Simulation summary

a monoclinic AgH₃NBr(010) slab in P2₁/m (14.8 Å thick) was studied in vdW-DF2 (remark: doubtful: it includes the strain energy of another functional's geometry), where its surface energy per unit area equals 0.17 J/m².

an orthorhombic WAg(100) slab in Cmme (7.9 Å thick) was studied in PBEsol, where its surface energy per unit area equals 2.02 J/m².

a triclinic Pt₄Cu₅Ge(001) slab in P1̄ (11.5 Å thick) was studied in LDA (remark: doubtful: it includes the strain energy of another functional's geometry), where its surface energy per unit area equals 2.47 J/m².

Within r2SCAN+rVV10, a cubic Mg₆Si₂N(111) slab in Fm3̄m (9.8 Å thick) (remark: doubtful: it includes the strain energy of another functional's geometry) is found to have a surface energy per unit area of 0.91 J/m².